| crystal | case | method | remark | max. Mo-C bond length (adsorbate) [angstrom] | r(C–O) within the adsorbate [angstrom] |
|---|---|---|---|---|---|
| Mo(CO)6* on Si-terminated tetragonal MoSi2(112) precovered with 15.7 Si*/nm² | in-plane cell area 1.65 nm² | rev-vdW-DF2 | the surface itself rearranges; the layer rearranges into a lower form than its reference; the search may have missed a lower arrangement of the layer; the layer is metastable | 2.07 | 1.15 |